First-principles data

Q: What does HSE06 on r2SCAN geometries give for a Ga atom (bonded to 4 O; 3.72 Å from the defect) at an O vacancy holding one H (charge +1; as H on metal; the missing O was bonded to 2 In and 2 Zn; nearest metals Zn at 1.8 Å, In at 2.2 Å, Zn at 2.6 Å, In at 3.1 Å and Ga at 3.1 Å) in amorphous mixed oxide of indium, gallium and zinc in the atomic proportions 3:1:1 (remark: such values missed their lab check; a learned potential made the glass)?
A: The quadrupole coupling C_Q of ⁷¹Ga is 26.5 MHz.

Task: estimate the PBEsol ΔSCF on r2SCAN+rVV10 geometries result for a W atom (bonded to 6 F, and to 2 O of the surface) of intact adsorbed WF6 on surface-hydroxylated m-HfO2(-111) (2.3 OH_t and 2.3 OH_br per nm²) (0.76 nm⁻² coverage) (remark: its lab check passed, but had no case like this; its calibration, in a metal, may not carry over; less sure, as electrons probably drifted into a level that the hole pulls down; functionals disagree widely; less sure for a transition metal in a compound).
Answer: core-level W 4f7/2 binding energy (from the vacuum level of the adsorbate-free surface, calibrated to one measured line) 41.81 eV

Task: estimate the r2SCAN ΔSCF on r2SCAN+rVV10 geometries result for a C atom (in C2H5; bonded to 3 H and C, and to Co of the surface) of reacted AlEt3 (split into C4H10Al (on Co) and C2H5 (on Co)) on pristine Co(0001) (1.19 nm⁻² coverage) (remark: not checked against measurements; other products may be lower).
Answer: core-level C 1s binding-energy shift (relative to C bonded to 3 H and C in gaseous AlEt3, after adding the adsorbate-free surface's work function) -0.59 eV, initial-state part of the C 1s shift (relative to C bonded to 3 H and C in gaseous AlEt3, after adding the adsorbate-free surface's work function) 2.16 eV and final-state (screening) part of the C 1s shift (relative to C bonded to 3 H and C in gaseous AlEt3, after adding the adsorbate-free surface's work function) -2.75 eV

Task: estimate the r2SCAN result for an O atom (bonded to 1 In and 3 Zn; 3.78 Å from the defect) at interstitial H (charge +1; as a hydroxyl; nearest metals Zn at 2.3 Å, In at 2.7 Å, Zn at 2.7 Å, Zn at 2.8 Å and In at 2.8 Å) in amorphous In-Zn oxide (In:Zn = 1:3) (remark: such values missed their lab check; a learned potential made the glass).
Answer: quadrupole coupling C_Q of ¹⁷O -1.47 MHz and field-gradient asymmetry η 0.49

Task: estimate the PBEsol result for the band of the O-H stretch of OH bonded to Hf (the lower in wavenumber of 2 such; one mode per cell) at the reacting site after the step Hf-O-H* + SiCl4 → Hf-O-SiCl3* + HCl (earlier: HfCl4 binds at O-H and loses Cl as HCl, then H2O replaces the grafted group's Cl with OH, releasing HCl (three times)) on low-cristobalite SiO2(101) (single-silanol coverage: 4.9 nm⁻²) (cell area 1.6 nm²) (remark: not checked against measurements; a dipole slope is far from the other methods'; the product may have lower forms; rough, from few k-points).
Answer: infrared intensity (per cell, summed over both in-plane directions) 45 km/mol

Task: estimate the r2SCAN result for an O atom (bonded to 2 In and 1 Ga; 3.03 Å from the defect) at interstitial H (charge -1; as a hydroxyl; nearest metals Zn at 2.4 Å, Ga at 2.6 Å, In at 2.6 Å, In at 2.7 Å and Ga at 2.9 Å) in amorphous InGaZnO4 with a low mass density of 5.24 g cm⁻³ (remark: not checked against measurements; a learned potential made the glass; metals trap two of the electrons, and in HSE06 such forms are almost never as stable as charge +1; without the cell's charged background, about 0.2 eV higher per unit of positive charge; with the core hole its sign may differ).
Answer: initial-state O 1s binding-energy shift (relative to its element's mean in the defect-free film) -0.42 eV and initial-state O 1s binding-energy shift (relative to the same atom without the defect) -0.06 eV

Q: What does HSE06 at r2SCAN's lattice give for the (N_{i}–C_{Si}) defect complex in diamond cubic Si (charge state 0, C1 symmetry)?
A: The mean distance from N to 3 Si neighbours (for the defect's N, 64-site cell, one k-point) is 1.766 Å and the mean distance from C to 2 Si neighbours (for the defect's C, 64-site cell, one k-point) is 1.949 Å.

Task: estimate the r2SCAN+rVV10 result for CO adsorbed at the fluorinated (-111) face of monoclinic ZrO2, 18.0 F per square nanometre (coverage 0.75 × 10¹⁴ cm⁻², molecular state) (remark: not checked against measurements; the surface is metastable, as it has a lower form).
Answer: adsorption energy (negative if bound) -0.39 eV

Q: What does BEEF-vdW on rescaled rev-vdW-DF2 geometries give for a layer of atomic N on the Ru(0001) surface (10.5 × 10¹⁴ N atoms/cm²) (remark: the same calculation in rev-vdW-DF2 missed its lab check on pure metals; metastable, as a structure with two adatoms bonded lies lower)?
A: The mean adsorption energy per N atom (N taken from gaseous NH3 minus 3/2 H2, negative if exothermic) is 0.65 eV.

Task: estimate the PBEsol result for a platinum adatom on palladium (111) (remark: the same calculation in r2SCAN+rVV10 missed its lab check on metal adatoms).
Answer: adsorption energy from the free atom (negative if bound) -4.662 eV

Task: estimate the optB88-vdW//rev-vdW-DF2 result for chd adsorbed on Si-terminated TiSi(210) (axes b < c < a) (chd: 1,3-cyclohexadiene) (remark: the same calculation in rev-vdW-DF2 missed its lab check on binding energies).
Answer: harmonic free energy of adsorption at 10 Pa (200 °C) 0.18 eV, harmonic free energy of adsorption at 10 Pa (300 °C) 0.46 eV and harmonic free energy of adsorption at 10 Pa (400 °C) 0.74 eV

Task: estimate the RPBE result for F on an interstitial site at the (131) twin boundary in C54-structured TiSi2 (boundary solute density of one atom per 0.73 nm², a, b and c assigned from shortest to longest axis) (remark: not checked against measurements).
Answer: Rice-Wang change in the work of separation per solute atom (negative if embrittling) (solute at its most stable site on either fracture surface) -3.82 eV

Task: estimate the r2SCAN result for hydrogen interstitial (H_i) in amorphous In-Zn oxide with In:Zn = 1:5 (charge +1, hydroxyl O bonded to Zn at 1.99, 2.00 and 2.08 Å, next O at 1.93 Å from H) (remark: a learned potential made the glass; this method's wavenumbers just missed their lab check).
Answer: harmonic O-H stretch wavenumber 3480 cm-1, O-H bond length 0.977 Å and Bader charge of H 0.59 e

Q: What does ωB97M-V//ωB97X-D3(BJ) give for the gas-phase dissociation SnCl2(NMe3) → SnCl(NMe3) + Cl (remark: not checked against measurements)?
A: The bond dissociation energy at 0 K is 4.19 eV.

Task: estimate the transition-state theory on rev-vdW-DF2//r2SCAN+rVV10 result for (diethylamino)trimethylsilane adsorbed on bare Mo(110) surface (10 Pa gas pressure, 1.12 nm² cell) (remark: this method missed its lab check on desorption).
Answer: log10 of the equilibrium fractional coverage by the intact molecule, ignoring reactions (250 °C) -5.7

Q: What does r2SCAN+rVV10 give for the reaction [C4H9O3P]H* + MoCl5 → [C4H9O3P]MoCl4* + HCl at a full inhibitor layer of butylphosphonic acid (bound by BuPO3H2 + OH* → PC4H10O3* + H2O; 5.6 per nm²), less one molecule per cell, on Cu2O(100) with 5.6 bridging OH/nm² (model of native copper oxide) (1.43 nm² supercell) (remark: not checked against measurements; the reference layer relaxed to a lower form)?
A: The reaction energy (from the separated reactants to the separated products) is 0.71 eV.

Task: estimate the ωB97M-V without VV10//ωB97X-D3(BJ) result for gaseous Ru(OH)4 (name: tetrahydroxoruthenium) (remark: not checked against measurements).
Answer: mean static electronic polarizability 8.62 Å³

Q: What does PBEsol give for TiO2 (anatase, 8 f.u. cell, 4 Ce in place of Ti) (one SQS realization, zero-stress geometry, s.g. P21, axes in the parent anatase setting with a ≤ b) (remark: the same calculation in r2SCAN+rVV10 missed its lab check; the anatase cell is probably only metastable; the anatase cell is partly reconstructed; functionals disagree on how polar it is)?
A: The soft-mode frequency along a is 367 cm-1, the soft-mode frequency along b is 367 cm-1, the soft-mode frequency along c is 124 cm-1, the soft-mode share of the ionic permittivity along a is 0.11, the soft-mode share of the ionic permittivity along b is 0.11 and the soft-mode share of the ionic permittivity along c is 0.11.

Q: What does RPBE give for the Si vacancy on the Si/Zr-terminated (111) surface of CrB-type ZrSi (unreconstructed, termination with the lowest surface energy) (remark: not checked against measurements)?
A: The effective formation energy (against the bulk, stoichiometric crystal at 300 °C) is 2.03 eV.

Task: estimate the r2SCAN result for an O atom (bonded to 1 In, 1 Ga and 1 Zn; 1.76 Å from the defect) at interstitial H (charge -1; as a hydroxyl; nearest metals In at 2.5 Å, In at 2.7 Å, Zn at 2.8 Å, Zn at 2.8 Å and In at 2.9 Å) in amorphous mixed oxide of indium, gallium and zinc in the atomic proportions 2:1:1 (remark: such values missed their lab check; a learned potential made the glass; the structure isn't a minimum in HSE06; metals trap two of the electrons, and in HSE06 such forms are almost never as stable as charge +1; includes a lasting rearrangement of the glass; the sign means little, as η is near 1).
Answer: quadrupole coupling C_Q of ¹⁷O 4.38 MHz and field-gradient asymmetry η 0.94

Task: estimate the PBEsol on HSE06 geometries result for the model's 21 Zr atoms bonded to six O in the amorphous ZrO2 in a stack of amorphous ZrO2 on amorphous SiO2 (remark: atoms' shifts narrowly missed their lab check; one small model of the interface).
Answer: mean initial-state Zr 3d binding-energy shift (relative to the mean line inside the amorphous ZrO2) -0.03 eV, lowest initial-state Zr 3d binding-energy shift (relative to the mean line inside the amorphous ZrO2) -0.42 eV and highest initial-state Zr 3d binding-energy shift (relative to the mean line inside the amorphous ZrO2) 0.59 eV

Q: What does rev-vdW-DF2//r2SCAN+rVV10 give for the reaction O-[C5H13O2Si]* + Hf(NMe2)4 → O-Hf(NMe2)3* + [C5H13O2Si]NMe2* (Hf(NMe2)4 = tetrakis(dimethylamido)hafnium) at a full inhibitor layer of trimethoxy(propyl)silane (bound by Si(nPr)(OMe)3 + H* → SiC5H13O2* + CH4O; 2.0 per nm²), less one molecule per cell, on amorphous TiO2 with 4.1 OH/nm² (1.46 nm² supercell) (remark: not checked against measurements; an unconfirmed saddle; one patch of a glass that a learned potential made)?
A: The transition-state energy (relative to the separated reactants) is 0.62 eV and the activation barrier (from the adsorbed state) is 1.49 eV.

Q: What does LDA give for the polar o-phase of ZrO2 (Pca2_1) with Ge substituting 3.12% of the cations and 1.56% of the O sites left vacant without charge compensation (zero external stress, one Zr31GeO63 SQS supercell, one domain, index 1 for the long axis and 3 for the polar axis, pointing along P relative to fluorite) (remark: not checked against measurements)?
A: The elastic constant C44 is 82 GPa, the elastic constant C55 is 87 GPa and the elastic constant C66 is 117 GPa.

Task: estimate the HSE06 result for anti-NiAs-type RhB (remark: not checked against measurements).
Answer: product ρλ of resistivity and mean free path (constant mean free path, along a) 25.3 ×10⁻¹⁶ Ω m², product ρλ of resistivity and mean free path (constant mean free path, along c) 13.6 ×10⁻¹⁶ Ω m² and product ρλ of resistivity and mean free path (constant mean free path, averaged over directions) 19.6 ×10⁻¹⁶ Ω m²